r2SCAN meta-GGA run on CoGaAl2 [P63cm] finished: calculated density = 5.52 g/cm³, formation energy with respect to competing phases = 63 meV/atom, cohesive energy (E_coh) = 3.95 eV per atom, DOS at the Fermi level = 0.17 per eV per atom
r2SCAN+rVV10 run on MgCr2ZrTe5 [P21/m] finished: calculated density = 6.18 g/cm³, formation energy with respect to competing phases = 40 meV/atom, cohesive energy (E_coh) = 3.81 eV per atom, DOS at the Fermi level = 0.32 per eV per atom
r2SCAN+rVV10 run on Sr2RhGa [R3m] finished: calculated density = 4.46 g/cm³, formation energy with respect to competing phases = 17 meV/atom, cohesive energy (E_coh) = 3.68 eV per atom, DOS at the Fermi level = 0.67 per eV per atom
r2SCAN+rVV10 run on La2SnS [R-3m] finished: calculated density = 5.88 g/cm³, formation energy with respect to competing phases = 91 meV/atom, cohesive energy (E_coh) = 5.36 eV per atom, DOS at the Fermi level = 0.42 per eV per atom
r2SCAN+U+rVV10 run on K2NaYAl2V8Si14O46 [P1] finished: calculated density = 2.23 g/cm³, formation energy with respect to competing phases = 81 meV/atom
r2SCAN meta-GGA run on chalcopyrite CuBS2 finished: calculated density = 4.09 g/cm³, formation energy with respect to competing phases = -16 meV/atom, cohesive energy (E_coh) = 4.44 eV per atom
r2SCAN meta-GGA run on Nb2MoZn6 [P63/mmc] finished: calculated density = 8.67 g/cm³, DOS at the Fermi level = 0.39 per eV per atom
r2SCAN+U run on MgNiZrO4 [P4122] finished: calculated density = 4.84 g/cm³, formation energy with respect to competing phases = 79 meV/atom
r2SCAN meta-GGA run on Ru2Be17 [R-3m] finished: calculated density = 3.61 g/cm³, formation energy with respect to competing phases = 10 meV/atom, cohesive energy (E_coh) = 4.26 eV per atom, DOS at the Fermi level = 0.27 per eV per atom [experiment: Ru2Be17 (phase not stated): density 3.54 g/cm³ (X-ray density)]
r2SCAN meta-GGA run on Pr8Ru4O19 [P-4] finished: calculated density = 6.74 g/cm³, formation energy with respect to competing phases = 59 meV/atom
r2SCAN+rVV10 run on La3ScAs4 [P-3m1] finished: calculated density = 5.84 g/cm³, formation energy with respect to competing phases = 58 meV/atom, cohesive energy (E_coh) = 5.36 eV per atom, DOS at the Fermi level = 0.07 per eV per atom
r2SCAN meta-GGA run on YCr2Fe2Al8 [Fmmm] finished: calculated density = 4.31 g/cm³, formation energy with respect to competing phases = 24 meV/atom, cohesive energy (E_coh) = 4.10 eV per atom, DOS at the Fermi level = 0.34 per eV per atom
r2SCAN+rVV10 run on ScC3N5 [P-1] finished: calculated density = 1.92 g/cm³, formation energy with respect to competing phases = 47 meV/atom, cohesive energy (E_coh) = 6.21 eV per atom, DOS at the Fermi level = 0.00 per eV per atom
r2SCAN+rVV10 run on RbZnSb [P4/nmm] finished: calculated density = 4.98 g/cm³, formation energy with respect to competing phases = 50 meV/atom, cohesive energy (E_coh) = 2.21 eV per atom, DOS at the Fermi level = 0.14 per eV per atom
r2SCAN+U+rVV10 run on Cr2Ru2O11 [R-3m] finished: calculated density = 4.06 g/cm³
r2SCAN+rVV10 run on LaGeO2(PO4) [P-1], no spin finished: calculated density = 5.56 g/cm³, cohesive energy (E_coh) = 5.98 eV per atom
r2SCAN+rVV10 run on RhAu3Sb2 [Pm] finished: calculated density = 13.08 g/cm³, formation energy with respect to competing phases = 51 meV/atom, cohesive energy (E_coh) = 4.01 eV per atom, DOS at the Fermi level = 0.28 per eV per atom
r2SCAN meta-GGA run on Mn2AlGe [I4/mmm] finished: calculated density = 6.29 g/cm³, formation energy with respect to competing phases = 33 meV/atom, cohesive energy (E_coh) = 3.69 eV per atom, DOS at the Fermi level = 0.53 per eV per atom
rev-vdW-DF2 run on Sn4SbSe7 [Cm] finished: calculated density = 5.85 g/cm³, formation energy with respect to competing phases = 25 meV/atom, DOS at the Fermi level = 0.38 per eV per atom
r2SCAN meta-GGA run on NiTi2NbN5 [P-1] finished: calculated density = 5.46 g/cm³, formation energy with respect to competing phases = 122 meV/atom, cohesive energy (E_coh) = 6.02 eV per atom
r2SCAN meta-GGA run on NaAgSiF6 [Pna21] finished: calculated density = 3.96 g/cm³, formation energy with respect to competing phases = 5 meV/atom, cohesive energy (E_coh) = 4.44 eV per atom
r2SCAN meta-GGA run on GaSnO2 [R-3m] finished: calculated density = 6.90 g/cm³, formation energy with respect to competing phases = 131 meV/atom, cohesive energy (E_coh) = 4.47 eV per atom, DOS at the Fermi level = 0.10 per eV per atom
r2SCAN+rVV10 run on ReP [P-6m2] finished: calculated density = 12.81 g/cm³, cohesive energy (E_coh) = 5.93 eV per atom, DOS at the Fermi level = 0.507 per eV per atom [experiment: ReP (phase not stated): density 12 g/cm³]
r2SCAN+rVV10 run on Mg2Cd4Ge3 [Immm] finished: calculated density = 5.96 g/cm³, formation energy with respect to competing phases = 67 meV/atom, cohesive energy (E_coh) = 2.40 eV per atom, DOS at the Fermi level = 0.14 per eV per atom
r2SCAN meta-GGA run on Hf2TiNbGa2 [Pmc21] finished: calculated density = 9.60 g/cm³, formation energy with respect to competing phases = 77 meV/atom, cohesive energy (E_coh) = 5.34 eV per atom, DOS at the Fermi level = 0.74 per eV per atom
r2SCAN meta-GGA run on PuCuHg [P4/mmm] finished: calculated density = 13.69 g/cm³, formation energy with respect to competing phases = 185 meV/atom, cohesive energy (E_coh) = 2.60 eV per atom, DOS at the Fermi level = 1.29 per eV per atom
r2SCAN+U run on CoPtGa2O6 [R3] finished: calculated density = 7.96 g/cm³, formation energy with respect to competing phases = 71 meV/atom
r2SCAN meta-GGA run on NaPb3PmO5 [P-6] finished: calculated density = 6.89 g/cm³, formation energy with respect to competing phases = 192 meV/atom
r2SCAN+rVV10 run on SrMn2P2 [I4/mmm] finished: calculated density = 4.43 g/cm³, formation energy with respect to competing phases = -113 meV/atom, cohesive energy (E_coh) = 4.20 eV per atom
r2SCAN+rVV10 run on In5BiSe [P21/m] finished: calculated density = 7.07 g/cm³, formation energy with respect to competing phases = 91 meV/atom, cohesive energy (E_coh) = 2.75 eV per atom, DOS at the Fermi level = 0.31 per eV per atom
r2SCAN+rVV10 run on Ge5OSe4 [P21/m] finished: calculated density = 5.19 g/cm³, formation energy with respect to competing phases = 104 meV/atom, cohesive energy (E_coh) = 3.77 eV per atom, DOS at the Fermi level = 0.07 per eV per atom
r2SCAN meta-GGA run on W3N5 [C2/m] finished: calculated density = 11.42 g/cm³, formation energy with respect to competing phases = 152 meV/atom, cohesive energy (E_coh) = 6.36 eV per atom, DOS at the Fermi level = 0.16 per eV per atom [experiment: W0.6N (alloy, δ_H^IV, P63): density 10.63 g/cm³ (film, X-ray density from approximate composition)]